Simulation summary

| formula | space group | case | method | remark | result |
|---|---|---|---|---|---|
| GaVO3 | No. 63 | (110) surface, t_film = 9.0 Å | BEEF-vdW | not the ground state | net magnetization 0.27 μ_B/atom |
| ZnBeGe2As4 | No. 121 | Sn-for-As substitution, 1 out of 16 | r²SCAN | - | cell length a 5.545 angstrom; unit-cell edge length c 11.13 angstrom; average distance from the dopant site to its 4 nearest neighbors 2.555 angstrom; ΔV_atom/V_atom 1.593 % |
| AlLu3O6 | No. 148 | neutral Lu interstitial, 40-atom cell, μi = μi(pure element) | SOGGA | doubtful: it includes the strain energy of another functional's geometry | defect formation energy 4.85 eV |
| Sr2AuBi | Fm-3m | - | HSE | - | volume 31.9 Å^3/atom |
| Ca2MgAsSb | Cmc21 | - | r2SCAN0 | - | calculated VBM–CBM gap 2.58 eV |
| PbBrI | No. 62 | (110) surface, t_film = 10.0 Å | PET-MAD-S 1.6+D3(BJ) (machine-learned potential) | - | γ_surf 0.32 J m⁻² |
| PtB | P-3m1 | (11-20) surface, 4.6 Å film | GGA-PBEsol | - | DOS near EF (about ±0.2 eV) 0.303 states/eV per atom |
| ordered In0.2Ga0.8As0.2Sb0.8 | No. 8 | neutral Ga vacancy (site 1 of 4), 30 atoms/cell | DFT-LDA | - | calculated energy of the lowest unoccupied state relative to the highest occupied state 0.000 eV |
| AlRu3NbTi | No. 38 | (010) surface, t_film = 6.4 Å | GGA-PBEsol | - | γ_surf 2.73 J m⁻² |
| Ti3Ir2Pt | P4/mmm | - | GGA-PBEsol | - | wavenumber of the lowest-lying optical phonon at the Brillouin zone centre (negative if imaginary) 65.45 cm⁻¹ |
| CdNa2SiSe4 | No. 121 | - | HISS | - | calculated Eg^dir 3.452 eV; hole eff. mass (directional harmonic avg.) 0.933 m_e |
| Ru4Os5As6 | No. 146 | - | GGA-PBEsol | - | DOS near EF (about ±0.4 eV) 0.715 states/eV per atom; alloy formation enthalpy from the P-3m1 parent compounds Ru3As2 and Os3As2 0.923 meV/atom |
| Fe2LaCaO6 | No. 31 | Y-for-La substitution, 1 out of 4 | r2SCAN+rVV10 | doubtful: it includes the strain energy of another functional's geometry | substitutional energy 0.15 eV |
| Zn2CuTa | - | (110) slab, film thickness ~8 Å | GGA-PBEsol | - | calculated VBM–CBM gap 0.00 eV |
| Hf2Ti2VN5 | R-3m | - | r²SCAN | - | DOS near EF (about ±0.4 eV) 0.460 states/eV per atom |
| Al3Ga2Mg2 | No. 12 | (100) surface, t_film = 4.7 Å | DFT-LDA | - | work function φ 4.22 eV |